DFT results

D023-ZrGa3, r2SCAN structure by r²SCAN -> ⟨vF⟩ 9.17 ×10⁵ m/s
amorphous ZrO2 on an amorphous Al2O3 substrate, O atom (bonded to 1 Al at 1.86 Å and 2 Zr at 2.05 to 2.13 Å; 2.9 Å from the defect's centre; 1.6 Å into the amorphous ZrO2 from the interface) at an O vacancy (charge +1; spin moment 1 μB; 3.1 Å into the amorphous ZrO2 from the interface) in a stack by HSE06 ΔSCF (remark: atoms' shifts narrowly missed their lab check; one small model of the interface; the mean of any spin-split line; includes a wider rearrangement of the stack) -> oxygen 1s binding energy minus its average over the interior of the amorphous ZrO2 lacking the defect 0.96 eV
CHNH2(a) → NH2(a) + CH(a) on the platinum (111) surface by rev-vdW-DF2 -> breaking C-N bond distance at the TS 2.20 angstrom, abs(ν_imag) at the TS, rigid slab 448 cm^-1, total net Bader charge of the adsorbed species in the TS geometry -0.17 e, ZPE correction to the forward barrier -0.12 eV
monoclinic ZrO2 (P2_1/c, #14), K interstitial by DD-RSH-CAM (remark: a lower state may be missing; the carriers may be the host's own; a further charge may be stable; this method missed its lab check) -> maximum stable charge state 1 e, lowest thermodynamically stable charge state 0.00 e
Ru (Fm-3m), slip by 1/6[11-2] on (111), beside an intrinsic fault, as in twinning by LDA on r2SCAN geometries (remark: not checked against measurements) -> unstable stacking-fault energy with the perfect crystal as zero, atoms relaxed only normal to the slip plane 255 mJ/m², generalised planar fault energy at full slip, measured from the fault-free crystal, with relaxation restricted to the normal direction -413 mJ/m²
cubic diamond (C), Mo interstitial, neutral by HSE (remark: from a small supercell, whose images affect the defect strongly) -> dNN(Mo–C) 1.73 angstrom, Mo–C stretching force constant for the nearest C atom 46.2 eV/Å², Mo–C distance (2nd to 4th nearest C atoms) 1.82 angstrom, Mo–C stretching force constant for the 2nd to 4th nearest C atoms 36.3 eV/Å², distance between Mo and its 5th closest C neighbour 1.97 angstrom, Mo–C stretching force constant for the 5th nearest C atom 20.8 eV/Å²
amorphous Ga2O3 (a-Ga2O3), metal with a share of the trapped electrons at an O vacancy holding one H (charge -1; with two electrons trapped on metals) by HSE06 on r2SCAN geometries (remark: such values missed their lab check; a learned potential made the glass; some sites include a lasting rearrangement of the glass; most sites are probably less stable than at charge +1) -> average absolute value of e²qQ/h (C_Q) for ⁷¹Ga at 22 such sites occupied by gallium 26.9 MHz, ⁷¹Ga nuclear quadrupole coupling constant C_Q (smallest absolute value, 22 sites with Ga in that position) 16.4 MHz, upper end of the range of unsigned ⁷¹Ga quadrupole couplings C_Q at 22 such gallium sites 40.7 MHz, 1σ spread in the absolute ⁷¹Ga quadrupole coupling constant C_Q across 22 sites where the atom is Ga 6.1 MHz
an isolated pair of neutral Mg and Zn atoms, lowest electronic state found, relative to the separate atoms by scalar-relativistic r2SCAN (remark: not checked against measurements) -> potential energy of interaction with the atoms 3 Å apart -0.069 eV
BuPO3H2 adsorbed on α-cristobalite SiO2(101) with 4.9 single silanols per nm², coverage 0.61 per nm², intact by r2SCAN+rVV10 -> Q_Bader(adsorbate), net 0.02 e, vacuum level shift upon adsorption -0.31 eV
gaseous OsO2F⁻, singlet, anion of: fluorodioxoosmium by PBE0-D3(BJ)//ωB97X-D3(BJ) -> singlet–triplet electronic energy gap (ET − ES) 0.31 eV
the aqueous cleavage of the Sn-O bond of Sn(OH)3-OSn(OH)3 (a cluster model of SnO2) by HF, 3 further explicit waters, etchant at 1 mol/L, a path on which the metal first binds the new group by PBE0-D3(BJ)/SMD//B3LYP-D4 (remark: this method missed its lab check; includes the metal's uptake of water; the metal may hold too few waters; forms with a further bridge, which can be much lower, were left out) -> G(reactant complex) − G(separated reactants) at 25 °C -60.9 kJ mol⁻¹, ΔG(separated reactants → TS1) for Sn-F formation with 2 H transfers at 25 °C -37.4 kJ mol⁻¹, ΔG of the intermediate vs. separated reactants (bond intact, new ligand other than H2O on the metal, 25 °C) -92.3 kJ mol⁻¹, ΔG of TS2 vs. separated reactants (Sn–O cleavage, 25 °C) -48.4 kJ mol⁻¹, G(product complex) − G(separated reactants) at 25 °C -69.5 kJ mol⁻¹
titanium at a Σ = 19 (331)[1-10] symmetrical tilt boundary in an fcc copper bicrystal, one solute atom per 1.11 nm² by r²SCAN (remark: only its sign was checked against measurements) -> effect of solute on work of separation, per solute atom, Rice-Wang (positive = cohesion-enhancing, negative = embrittling), ground-state solute site on either fracture surface 0.07 eV, work of separation with solute minus that without, per area (solute at the most stable site of either fracture surface) 0.01 J/m^2
beta-Si3N4, complex formed by Mg replacing Si and a N-site vacancy, charge 0, spin 1/2, on the N site with 3 Si at a mean 1.73 Å, about Cs symmetry by HSE (remark: this charge is never the stable one) -> total magnesium spin population 0.12 electrons, total nitrogen spin population 0.34 electrons, total silicon spin population 0.54 electrons
a free-standing (010) film of 6 cation layers cut from polar orthorhombic (Pmn21) HfO2, indexed on a 3.4 × 5.1 × 3.8 Å cell, bare by one-shot HSE06 on r2SCAN+rVV10 orbitals and geometries (remark: not checked against measurements) -> surface energy σ (mean of both faces) 0.9 J/m^2, energy difference E − Em (m: bulk monoclinic P21/c phase) 371.2 meV per cation, energy of the parent bulk crystal relative to the bulk monoclinic (P21/c) phase 136.2 meV per cation
MIM structure with a monoclinic HfO2(010) dielectric, TiN(001) electrodes and 3.7 × 10¹⁴ cm⁻² of excess O, O atom (bonded to 1 Ti at 1.94 Å and 2 Hf at 2.02 to 2.29 Å; 5.2 Å from the defect's centre; 2.0 Å into the monoclinic HfO2(010) from the electrode's outer plane) at an O vacancy (4.3 Å into the monoclinic HfO2(010) from the electrode's outer plane) in a stack by PBEsol ΔSCF on r2SCAN geometries (remark: atoms' shifts narrowly missed their lab check; one small model of the interface; includes a wider rearrangement of the stack; the oxide's binding energies are probably too high) -> BE(O 1s) from the Fermi level after calibration against a single measured line 530.36 eV
N-Si2 dangling bond near the polar GaN/Si3N4 interfaces, 5.5 Å into the amorphous Si3N4 from interface 1, the Ga face, (0001), of GaN against Si3N4, total charge 0, reaction: N• + H2 → N-H + H by r²SCAN (remark: one path at one site in one model; the released atom ends up bonded, not free; not checked against measurements) -> energy of the transition state relative to the final state 1.07 eV
decomposition of surface-bound SiBr(CH3)3 to surface-bound Si(CH3)3 and bromine adatom on Mo(110) by harmonic transition-state theory on rev-vdW-DF2 (remark: this method missed its lab check on barriers) -> log10 kf(200 °C) in s⁻¹ 9.6, log10 kf(300 °C) in s⁻¹ 10.1, log10 kf(400 °C) in s⁻¹ 10.4, log10 of the reverse rate constant in s⁻¹ at 300 °C, per site at unit coverages -4.1, reactive sticking coefficient at 300 °C (log10) 0.0
gas-phase dissociative electron attachment e⁻ + MoO2(acac) → MoO(acac)⁻ + O, acac: acetylacetonato by r2SCAN-D4//ωB97X-D3(BJ) (remark: not checked against measurements) -> thermodynamic threshold energy at 0 K 5.59 eV
amorphous InGaZnO4 (a-InGaZnO4), O atom (neighbours Zn at 1.92 Å (which has 4 O), In at 2.09 Å (5 O), In at 2.13 Å (5 O); 2.6 Å from the defect) at an O vacancy (charge +1; the missing O was bonded to 2 In, 1 Ga and 1 Zn; nearest metals In at 1.8 Å, In at 2.1 Å, Ga at 2.1 Å, Zn at 2.7 Å and In at 3.1 Å) by LAK on r2SCAN geometries (remark: a learned potential made the glass) -> integrated s spin density within the atom's PAW sphere 0.009 electrons, p-orbital spin population in the atom's PAW sphere 0.051 electrons
amorphous In-Ga oxide (In:Ga = 1:1), O atom (bonded to 4 In; 3.61 Å from the defect) at interstitial H (charge +1; as a hydroxyl; nearest metals In at 2.6 Å, In at 2.7 Å, In at 2.7 Å, In at 3.0 Å and Ga at 3.0 Å) by r²SCAN (remark: not checked against measurements; a learned potential made the glass; includes a lasting rearrangement of the glass; without the cell's charged background, about 0.2 eV higher per unit of positive charge; with the core hole its sign may differ) -> initial-state O 1s core-level binding energy shift relative to the O average in the defect-free film 0.23 eV, ΔEB(O 1s, initial state) with respect to the same site in the defect-free cell 0.25 eV
reaction WOCl4(g) + 5 SiH2I2(g) → WSi2(s) + 2 SiCl2(g) + SiO(g) + 10 HI(g) by r2SCAN+rVV10//rev-vdW-DF2 (remark: this method missed its lab check, putting depositions too far uphill) -> reaction energy from total electronic energies 8.81 eV, reaction Gibbs energy at 200 °C with all gaseous species at partial pressures of 1 bar 3.91 eV, reaction Gibbs energy at 300 °C with all gaseous species at partial pressures of 1 bar 3.01 eV, reaction Gibbs energy at 400 °C with all gaseous species at partial pressures of 1 bar 2.11 eV
the aqueous cleavage of the Sb-O bond of Sb(OH)2-OSb(OH)2 (a cluster model of the native oxide of a III-V compound of Sb) by water, 3 further explicit waters, in pure water, associative path by ωB97M-V/SMD//B3LYP-D4 (remark: this method missed its lab check; the change with temperature is unreliable) -> maximum Gibbs energy rise from the reactants or any minimum to a later transition state at 80 °C 89.0 kJ mol⁻¹, lg(k/s⁻¹) per bond from Eyring theory in pure H2O at 80 °C -0.3, maximum Gibbs energy rise from the reactants or any minimum to a later transition state at 160 °C 104.6 kJ mol⁻¹, lg(k/s⁻¹) per bond from Eyring theory in pure H2O at 160 °C 0.3
polar orthorhombic Pca2₁ HfO2 with Gd on an Hf site paired with a vacant O site at the 180° domain wall on (010), with the tetragonal pattern reversed and the polar layers in register, which is locally Pbca, charge +1, defect at (0, 0, 0) and (0.25, -0.25, 0.25) of the non-polar parent's cell, 3-fold O site, one defect per 53 Å² of wall by HSE06 on r2SCAN+rVV10 geometries (remark: not checked against measurements; uncorrected for its images' field, which can attract the wall) -> binding energy between defect and domain wall, Eb > 0 for attraction 0.038 eV, absolute energy difference between the two domains 0.000 eV
scandium–iodine neutral-atom pair in isolation, lowest electronic state found, relative to the separate atoms by scalar-relativistic CCSD(T) (remark: not checked against measurements) -> potential energy of interaction with the atoms 0.25 Å apart 11320.1 eV, potential energy of interaction with the atoms 0.3 Å apart 7313.6 eV, potential energy of interaction with the atoms 0.35 Å apart 4939.5 eV, potential energy of interaction with the atoms 0.4 Å apart 3474.8 eV, potential energy of interaction with the atoms 0.5 Å apart 1889.9 eV, potential energy of interaction with the atoms 0.6 Å apart 1063.1 eV
bare Mo(110) vs. a-SiO2 (4.1 OH/nm²), initial uptake of MoO2Cl2 after the inhibitor benzotriazole (100 Pa; a layer with a one-molecule gap in each cell wherever it stays), precursor at 10 Pa by transition-state theory on r2SCAN+rVV10 (no better than guessing on published processes) (remark: this method missed its lab check on sticking probabilities; first steps on ideal surfaces, not a film's selectivity; one patch of a glass that a learned potential made; the slab has a lower form; this approach missed its lab check on selectivity; uptake on Mo(110) may be too high; uptake on SiO2 may be too low) -> orders of magnitude by which uptake on Mo(110) is faster than on SiO2 at 250 °C 6.5, orders of magnitude by which uptake on Mo(110) is faster than on SiO2 at 400 °C 6.0
theta-CuAl2 (I4/mcm), (001) top surface, current in that plane and perpendicular to [100], single crystal with fully diffuse surfaces by r2SCAN + a Boltzmann size-effect model (remark: not checked against measurements; its bulk resistivity comes from a calculation that missed its lab check) -> electrical resistivity at T = 295 K for a square cross-section interconnect line with 5 nm width 25.8 μΩ cm, electrical resistivity at T = 295 K for a square cross-section interconnect line with 10 nm width 15.5 μΩ cm, electrical resistivity at T = 295 K for a square cross-section interconnect line with 20 nm width 10.3 μΩ cm
S_Mo in freestanding 1L MoS2 (2H phase, biaxial strain ε = +2%) by HSE (remark: a charge is only barely stable) -> lowest-energy charge state for a mid-gap Fermi level 0.00 e, highest stable charge state 1 e, minimum stable charge state -1 e
gaseous RhF(CO)3, name: tricarbonylfluororhodium by PBE0-D3(BJ)//ωB97X-D3(BJ) (remark: not checked against measurements) -> vertical ionisation energy (VIE) 9.25 eV, IE_ad 9.08 eV, electron affinity at the fixed neutral geometry 1.10 eV, adiabatic electron affinity (AEA) 1.41 eV, vertical detachment energy of the anion 2.14 eV
Al (Fm-3m, #225), open step edge parallel to [11-2] between (111) terraces, unreconstructed, one layer high, from the vicinal (354) surface with terraces 11.4 Å wide by LDA on rescaled PBEsol geometries (remark: the same calculation in r2SCAN+rVV10 missed its lab check) -> formation energy per step-edge period 476 meV, step formation energy β per unit length 97.4 meV/Å
isolated CO molecule on a freestanding monolayer of hexagonal BN with a four-atom nanopore (one nitrogen atom and its three neighbors missing) whose 6 rim atoms are replaced by oxygen by transition-state theory on r2SCAN+rVV10 (remark: not checked against measurements; rough, by a factor of ten or more; no tunnelling) -> common logarithm of the passage rate in s⁻¹ through one opening from gas at 1 bar and 25 °C -6.0, log10(prefactor/s⁻¹) for single-pore barrier crossing from the gas (p = 1 bar, T = 25 °C) 3.7, common logarithm of the passage rate in s⁻¹ through one opening from gas at 1 bar and 400 °C 0.0, log10(prefactor/s⁻¹) for single-pore barrier crossing from the gas (p = 1 bar, T = 400 °C) 4.3
the gas-phase dissociative ionization e⁻ + ReO(NH2) → ReO⁺ + NH2 + 2 e⁻ by r2SCAN-D4//ωB97X-D3(BJ) (remark: not checked against measurements; a ground state's spin is unsure) -> thermodynamic threshold energy at 0 K 12.62 eV
the reaction CH3CH(CH3)NCHCHNC(CH)CH3* → CH3C(CH)NCHCHNC(CH3)CH3* + H* on Al/Ni-terminated NiAl(110) by r2SCAN+rVV10//rev-vdW-DF2 (remark: not checked against measurements) -> reaction energy with each species adsorbed separately 0.35 eV